Simulation summary

Q: What does DFT (r2SCAN) give for Ge incorporated on the Si sublattice complexed with the C vacancy in 4H-SiC (on the hexagonal site of Si and the quasi-cubic site of C, net spin 0 μB at charge +2 and 1 μB at charge +1) (remark: such values missed their lab check)?
A: The photoluminescence linewidth at 0 K for recombination of a conduction-band electron with the defect in charge state +2 is 0.32 eV and the emission FWHM at 0 K for hole capture in charge state +1 is 0.38 eV.

Q: What does HISS give for Pt incorporated on the Ti sublattice in rutile (TiO2) (net spin 0 μB at charge 0 and 1 μB at charge -1) (remark: depends on the cell's size; the host also self-traps holes; such values missed their lab check)?
A: The emission FWHM at 0 K for hole capture in charge state -1 is 0.71 eV.

Task: estimate the DD-r2SCAN result for Rh incorporated on the In sublattice in bixbyite In2O3 (on the In site with 6 O neighbours at a mean 2.18 Å, net spin 1 μB at charge +1 and 0 μB at charge 0) (remark: such values missed their lab check).
Answer: photoluminescence linewidth at 0 K for recombination of a conduction-band electron with the defect in charge state +1 0.48 eV

Q: What does HISS give for a substitutional Au impurity complexed with a Cr interstitial defect in Si (net spin 2 μB at charge +1 and 3 μB at charge 0) (remark: may be a broken-symmetry spin state; such values missed their lab check)?
A: The photoluminescence linewidth at 0 K for recombination of a conduction-band electron with the defect in charge state +1 is 0.12 eV and the emission FWHM at 0 K for hole capture in charge state 0 is 0.12 eV.